First-principles data

In2Ga2S3Se [Cm] by SevenNet-0+D3(BJ) (machine-learned potential) (remark: without LO-TO splitting) -> highest Γ-point phonon frequency 314 cm⁻¹
Pt<sub>2</sub>Ag<sub>3</sub> [P4<sub>2</sub>/m] by SevenNet-0 (machine-learned potential) (remark: without LO-TO splitting) -> highest Γ-point phonon frequency 159 cm⁻¹
Au<sub>3</sub>AgCu<sub>2</sub> [P4/mmm] by DFT-PBEsol (remark: without LO-TO splitting) -> highest Γ-point phonon frequency 202 cm⁻¹
Mg<sub>13</sub>Mn [C2/m] by PET-OMat-S (machine-learned potential) (remark: not the ground state; without LO-TO splitting) -> highest Γ-point phonon frequency 274 cm⁻¹
Sr3Mg2Au3Sn [Amm2] by PET-OMAD-S (machine-learned potential) (remark: without LO-TO splitting) -> highest Γ-point phonon frequency 221 cm⁻¹
NiCuSn6 [R-3] by SevenNet-0 (machine-learned potential) (remark: without LO-TO splitting) -> highest Γ-point phonon frequency 188 cm⁻¹
YScAsTe [R3m] by SevenNet-0 (machine-learned potential) (remark: without LO-TO splitting) -> highest Γ-point phonon frequency 185 cm⁻¹
BaVF<sub>6</sub> [R-3m] by DFT-PBEsol (remark: without LO-TO splitting) -> highest Γ-point phonon frequency 606 cm⁻¹
SrSiV<sub>2</sub>O<sub>8</sub> [P-3] by DFT-r2SCAN (remark: without LO-TO splitting) -> highest Γ-point phonon frequency 1034 cm⁻¹
BaMnAs<sub>2</sub>O<sub>8</sub> [C2/m] by DFT-PBEsol (remark: not the ground state; without LO-TO splitting) -> highest Γ-point phonon frequency 882 cm⁻¹
SrPdNiGa5 [Imm2] by PET-OMat-S (machine-learned potential) (remark: without LO-TO splitting) -> highest Γ-point phonon frequency 295 cm⁻¹
Ti<sub>3</sub>VC<sub>2</sub>N<sub>2</sub> [C2/m] by DFT-PBEsol (remark: without LO-TO splitting) -> highest Γ-point phonon frequency 711 cm⁻¹